Calculated properties

Ti₆FeGa₂ in P6̄2m / r²SCAN / avg. Im ε_inter for λ from 800 to 2500 nm 33
C12H14CdN4O7S in Cc / r²SCAN+rVV10 / NN Cd–N separation 2.30 angstrom